Relaxed structures from a DFT study of these cases:
- a Ge dangling bond (backed by two O and one Ge) with B in place of the Ge near the interface of GeO2 on Ge(001) (model 2)
- a Ge dangling bond (backed by two O and one Ge) near the interface of GeO2 on Ge(001) (model 2)

They can include metastable forms and reference structures, such as a clean host or a free molecule. Learned potentials proposed many of the starting structures, and made any amorphous part.

A periodic cell (BGe123H3O64, charge +1, net moment 1 μB), relaxed in HSE06:
191
Lattice="11.3532 0 0 0 11.3532 0 -0.3471 0.6245 28.2975" pbc="T T T"
O 11.101 2.506 0.095
Ge 4.57 4.329 0.116
Ge 7.634 1.667 0.201
O 6.214 8.177 0.157
O 0.64 8.349 0.194
O 3.981 9.796 0.35
O 9.84 10.15 0.902
O 9.528 4.501 1.037
Ge 2.897 5.687 1.442
Ge 5.197 8.964 1.353
Ge 11.053 9.004 1.548
Ge 5.854 2.829 1.558
Ge 8.39 5.716 1.65
Ge 8.696 11.331 1.638
Ge 2.235 0.748 1.765
Ge 0.37 2.432 1.76
Ge 6.893 10.147 2.824
Ge 1.36 4.4 2.858
Ge 4.11 7.281 2.853
Ge 9.797 7.309 2.862
Ge 4.183 1.641 2.96
Ge 1.276 10.215 3.007
Ge 9.91 1.496 3.127
Ge 6.96 4.385 3.083
Ge 11.248 5.851 4.244
Ge 5.563 0.177 4.349
Ge 2.704 8.689 4.306
Ge 8.307 8.681 4.272
Ge 8.447 2.989 4.419
Ge 2.794 3.097 4.378
Ge 5.534 5.908 4.363
Ge 11.255 0.121 4.572
Ge 1.28 7.265 5.729
Ge 1.381 1.628 5.802
Ge 6.976 1.587 5.793
Ge 9.881 4.443 5.759
Ge 4.142 4.5 5.822
Ge 6.991 7.277 5.779
Ge 9.73 10.047 5.799
Ge 4.15 10.089 5.751
Ge 2.762 0.177 7.187
Ge 8.379 0.16 7.211
Ge -0.064 3.031 7.198
Ge 5.569 3.041 7.187
Ge 8.43 5.846 7.163
Ge 2.696 5.887 7.206
Ge 11.194 8.648 7.174
Ge 5.567 8.692 7.19
Ge 4.156 1.61 8.609
Ge 9.834 1.596 8.587
Ge 1.314 4.444 8.646
Ge 7.001 4.448 8.595
Ge 9.822 7.234 8.63
Ge 4.147 7.28 8.611
Ge 1.283 10.114 8.55
Ge 6.972 10.113 8.633
Ge 2.74 3.016 10.05
Ge 8.421 3.029 9.994
Ge 5.569 5.845 10.028
Ge 2.708 8.717 9.966
Ge 8.386 8.657 10.02
Ge -0.105 11.528 10.011
Ge 5.575 11.568 10.021
Ge -0.113 5.838 10.062
Ge 6.985 1.658 11.425
Ge 1.342 7.29 11.407
Ge 4.13 10.131 11.369
Ge 9.824 10.075 11.405
Ge 1.304 1.596 11.46
Ge 4.167 4.43 11.484
Ge 9.806 4.415 11.467
Ge 6.965 7.263 11.474
Ge 8.361 11.504 12.743
Ge -0.095 8.658 12.823
Ge 5.487 8.709 12.81
Ge 2.776 11.527 12.829
Ge -0.115 3.018 12.888
Ge 5.603 3.046 12.94
Ge 8.386 5.828 12.896
Ge 2.758 5.907 12.851
Ge 9.741 1.52 14.177
Ge 1.315 4.524 14.246
Ge 1.399 10.03 14.194
Ge 6.898 10.165 14.166
Ge 4.186 1.556 14.3
Ge 9.897 7.209 14.269
Ge 4.131 7.327 14.341
Ge 6.985 4.476 14.44
Ge 8.245 8.59 15.406
Ge 0.011 11.556 15.437
Ge 2.798 3.118 15.536
Ge 8.384 2.887 15.671
Ge -0.12 5.812 15.809
Ge 5.864 6.307 15.786
Ge 2.666 8.653 15.808
Ge 5.54 11.426 15.782
O 7.122 7.481 16.182
H 3.653 3.959 16.496
Ge 1.224 1.802 16.77
O 8.854 9.46 16.843
Ge 10.092 3.971 16.989
Ge 10.506 10.025 17.107
Ge 7.012 1.503 17.154
Ge 3.993 10.116 17.247
Ge 1.085 7.381 17.296
O 0.03 2.878 17.524
O 5.262 6.235 17.465
O 0 8.696 17.851
O 6.004 2.618 18.117
Ge 2.579 0.557 18.342
O 9.255 4.288 18.507
O 4.628 8.976 18.481
O 9.899 11.1 18.513
O 1.683 6.61 18.776
Ge 5.321 7.4 18.776
B 8.679 10.86 18.759
O 3.354 2.017 19.024
O 7.53 10.581 19.209
Ge 4.99 2.341 19.51
O 6.85 7.862 19.547
O 1.505 11.076 19.459
O 4.484 6.456 19.987
Ge 9.918 4.195 20.111
O 5.46 0.832 20.249
O 10.828 5.679 20.332
Ge 1.212 5.884 20.308
O 10.938 2.81 20.424
Ge 7.288 9.252 20.464
O 5.171 3.639 20.628
O 1.931 4.287 20.563
O 8.56 3.922 21.149
Ge 5.096 5.293 21.136
O 8.88 9.101 21.074
Ge 1.122 11.274 21.146
Ge 1.013 3.037 21.404
O 10.777 11.035 21.402
O 1.765 1.485 21.594
O 6.638 5.829 21.728
O 1.657 6.874 21.669
O 6.293 10.004 21.651
Ge 5.662 11.627 21.874
O 1.901 9.969 21.958
Ge 9.797 9.951 22.336
Ge 7.927 4.896 22.433
O 4.024 8.295 22.404
O 3.981 5.386 22.463
O 6.51 1.507 22.72
Ge 3.062 6.839 22.703
O 4.239 11.287 22.794
O 9.231 5.915 22.946
Ge 3.332 9.819 22.907
O 0.538 3.584 22.981
O 10.412 8.58 23.192
O 8.798 10.961 23.341
O 7.366 3.958 23.774
Ge 9.35 7.369 23.883
O 7.712 7.993 24.017
Ge 6.714 2.412 24.198
O 0.57 11.011 24.238
O 2.717 6.879 24.413
H 1.263 10.352 24.413
O 2.879 9.665 24.597
Ge 0.926 3.284 24.651
O 2.579 2.74 24.763
Ge 8.465 11.259 25.033
O 7.868 1.542 25.164
O 5.333 2.783 25.168
O 10.201 7.076 25.35
O -0.091 2.107 25.434
O 0.665 4.824 25.379
Ge 3.355 8.169 25.412
O 5.103 8.214 25.371
Ge 6.817 8.527 25.43
O 7.151 10.24 25.581
Ge 0.117 11.755 25.746
Ge 3.808 2.748 25.989
O 9.848 11.161 26.092
Ge 10.758 5.678 26.204
O 9.367 4.678 26.552
O 7.509 7.578 26.712
O 2.532 8.1 26.923
O 3.812 1.306 26.979
O 3.514 4.133 27.012
O 1.276 11.336 26.983
H 6.622 1.801 27.225
O 0.165 6.328 27.619
O 5.328 6.116 27.676
Ge 2.668 11.778 27.991
Ge 9.162 3.858 28.089
Ge 1.298 7.58 28.091
Ge 6.602 7.229 28.167

A periodic cell (BGe123H3O64), relaxed in HSE06:
191
Lattice="11.3532 0 0 0 11.3532 0 -0.3471 0.6245 28.2975" pbc="T T T"
O 11.103 2.518 0.082
Ge 4.573 4.335 0.105
Ge 7.639 1.676 0.178
O 6.23 8.193 0.165
O 0.653 8.357 0.193
O 3.983 9.805 0.336
O 9.837 10.154 0.89
O 9.524 4.506 1.028
Ge 5.193 8.973 1.348
Ge 2.889 5.682 1.436
Ge 5.856 2.833 1.544
Ge 11.052 9.01 1.54
Ge 8.386 5.723 1.64
Ge 8.692 11.337 1.622
Ge 2.234 0.753 1.756
Ge 0.365 2.436 1.75
Ge 4.1 7.285 2.843
Ge 6.887 10.157 2.817
Ge 1.353 4.402 2.856
Ge 9.792 7.315 2.854
Ge 4.181 1.65 2.952
Ge 1.27 10.223 3.001
Ge 9.902 1.5 3.116
Ge 6.956 4.391 3.075
Ge 11.241 5.857 4.24
Ge 5.558 0.185 4.345
Ge 2.695 8.694 4.301
Ge 8.301 8.687 4.263
Ge 8.44 2.992 4.414
Ge 2.788 3.1 4.374
Ge 5.525 5.912 4.355
Ge 11.245 0.127 4.567
Ge 1.27 7.271 5.728
Ge 4.142 10.095 5.745
Ge 1.372 1.633 5.797
Ge 6.969 1.591 5.793
Ge 9.872 4.449 5.755
Ge 4.132 4.505 5.819
Ge 6.982 7.283 5.77
Ge 9.719 10.052 5.795
Ge 2.751 0.182 7.182
Ge 8.367 0.16 7.214
Ge -0.074 3.036 7.194
Ge 5.558 3.045 7.187
Ge 2.685 5.891 7.206
Ge 8.417 5.853 7.158
Ge 5.558 8.696 7.184
Ge 11.18 8.653 7.175
Ge 1.27 10.123 8.547
Ge 4.141 1.614 8.61
Ge 9.827 1.598 8.584
Ge 1.3 4.449 8.648
Ge 6.988 4.454 8.591
Ge 9.804 7.24 8.631
Ge 4.138 7.286 8.607
Ge 6.954 10.113 8.638
Ge 8.407 3.029 9.984
Ge 5.555 5.849 10.028
Ge 2.696 8.724 9.957
Ge 8.367 8.658 10.029
Ge -0.11 11.538 10.017
Ge 5.551 11.566 10.028
Ge 2.725 3.021 10.053
Ge 11.22 5.841 10.064
Ge 6.972 1.659 11.416
Ge 1.328 7.299 11.396
Ge 4.096 10.134 11.383
Ge 9.812 10.084 11.401
Ge 1.297 1.605 11.478
Ge 4.153 4.435 11.486
Ge 9.788 4.407 11.464
Ge 6.945 7.259 11.487
Ge 8.352 11.517 12.739
Ge 2.734 5.915 12.845
Ge -0.102 8.669 12.813
Ge 5.457 8.709 12.816
Ge -0.134 3.025 12.902
Ge 5.586 3.039 12.931
Ge 8.362 5.803 12.899
Ge 2.754 11.533 12.863
Ge 6.877 10.175 14.143
Ge 9.728 1.528 14.191
Ge 9.892 7.197 14.228
Ge 1.341 10.055 14.225
Ge 4.199 1.548 14.318
Ge 1.298 4.546 14.257
Ge 6.965 4.444 14.449
Ge 4.083 7.335 14.353
Ge 8.235 8.572 15.33
Ge 2.778 3.11 15.52
Ge -0.088 11.516 15.503
Ge 8.352 2.864 15.697
Ge -0.135 5.86 15.825
Ge 5.826 6.284 15.764
Ge 2.634 8.695 15.82
Ge 5.616 11.481 15.801
O 7.115 7.436 16.067
H 3.614 3.949 16.496
Ge 1.187 1.792 16.732
O 8.78 9.384 16.794
Ge 10.081 3.989 16.969
Ge 7.187 1.388 17.241
Ge 4.025 10.148 17.213
Ge 10.323 10.097 17.238
Ge 1.014 7.49 17.33
O 0.046 2.925 17.493
O 5.291 6.248 17.462
O -0.054 8.796 17.914
O 6.174 2.49 18.233
Ge 2.602 0.594 18.283
O 4.593 8.974 18.444
B 8.28 11.358 18.432
O 9.281 4.314 18.51
O 9.615 11.18 18.472
O 3.407 2.092 18.843
O 1.648 6.692 18.788
Ge 5.364 7.44 18.757
O 7.339 10.722 19.134
O 1.53 11.153 19.436
Ge 5.005 2.307 19.501
O 6.889 7.933 19.492
O 4.524 6.494 19.973
Ge 9.959 4.196 20.103
Ge 1.224 5.931 20.311
Ge 7.361 9.398 20.303
O 5.157 0.796 20.358
O 11.005 2.827 20.397
O 10.847 5.689 20.363
O 1.972 4.34 20.541
O 5.176 3.646 20.578
O 8.936 9.176 20.963
Ge 5.127 5.295 21.086
Ge 1.207 11.324 21.132
O 8.625 3.889 21.165
Ge 1.073 3.075 21.378
O 10.876 11.085 21.438
O 1.855 1.539 21.58
O 6.389 10.027 21.61
O 6.68 5.812 21.667
O 1.692 6.892 21.691
O 2.052 10.033 21.902
Ge 5.689 11.596 21.903
Ge 9.813 9.985 22.25
Ge 7.953 4.891 22.405
O 4.03 5.376 22.434
O 4.076 8.277 22.45
O 6.537 1.55 22.655
Ge 3.112 6.821 22.705
O 9.248 5.921 22.927
Ge 3.398 9.807 22.948
O 0.58 3.618 22.956
O 4.41 11.203 23.011
O 10.398 8.609 23.138
O 8.824 10.981 23.292
O 7.378 3.976 23.761
Ge 9.354 7.392 23.834
O 7.706 7.976 24.001
Ge 6.732 2.418 24.154
O 0.639 11.038 24.221
O 2.782 6.811 24.425
H 1.301 10.349 24.416
Ge 0.946 3.306 24.625
O 2.833 9.598 24.601
O 2.597 2.758 24.748
Ge 8.492 11.265 24.981
O 7.878 1.541 25.128
O 5.356 2.772 25.149
O 10.214 7.096 25.303
O -0.072 2.126 25.404
O 0.67 4.835 25.375
Ge 3.367 8.129 25.418
O 5.113 8.247 25.401
Ge 6.833 8.534 25.413
O 7.192 10.24 25.558
Ge 0.142 11.773 25.714
Ge 3.831 2.755 25.966
O 9.874 11.172 26.047
Ge 10.751 5.699 26.17
O 9.364 4.697 26.534
O 7.518 7.591 26.708
O 2.546 8.06 26.933
O 3.82 1.321 26.972
O 3.539 4.143 26.99
O 1.274 11.36 26.981
H 6.633 1.814 27.198
O 0.136 6.348 27.599
O 5.322 6.137 27.674
Ge 2.673 11.791 27.978
Ge 9.166 3.873 28.07
Ge 1.29 7.572 28.087
Ge 6.605 7.244 28.157
